Computed values

Mg3AuAl2 in Pmma, No. 51 was studied in DFT-PBEsol, where its density ρ equals 4.90 g/cm3 and its density of states at the Fermi energy equals 0.36 per eV per atom.